Calculated properties

Crystal; Space group; Case; Functional; Remark; Bulk modulus [GPa]
CaAuBi; P63/mmc; -; DFT (PBEsol); -; 51
Mn3Co3Pt2Ni2; P4mm, No. 99; -; MACE-MPA-0 (machine-learned potential); -; 171
LiGaSnSe4; I-4, No. 82; -; MACE-MPA-0 (machine-learned potential); -; 21
BaSiN2; I-42d; -; DFT (PBEsol); -; 140
Ag2AlGaS4; I-4; -; PET-MAD-S 1.6+D3(BJ) (machine-learned potential); -; 65
Ni4BGe; P4/mmm; on the lattice of Ni4BSi; HSE06 hybrid DFT; -; 248
AuRhS2; P2/c; -; DFT (PBEsol); -; 122
FeCoMnNi; P2/m, No. 10; -; SevenNet-l3i5 (machine-learned potential); not the ground state; 170
CoCu5; P2/m, No. 10; fixed AlCu5 cell; DFT (PBEsol); -; 130
MoPd3Ni; C2/c, No. 15; -; PET-OMat-S (machine-learned potential); -; 197
YGa3N4; Pmm2, No. 25; -; DFT (PBEsol); -; 157
ZnWSe4; P2/c, No. 13; -; DFT (PBEsol); -; 59
Zr2FeSi2; C2/m, No. 12; -; r2SCAN meta-GGA; -; 166
Mg3IrAu2; P4/mmm; -; DFT (PBEsol); -; 110
GaB3N2P2; Pm, No. 6; -; PET-MAD-S 1.6 (machine-learned potential); -; 133
Sr2BiNbO6; C2/m, No. 12; -; SevenNet-0 (machine-learned potential); -; 126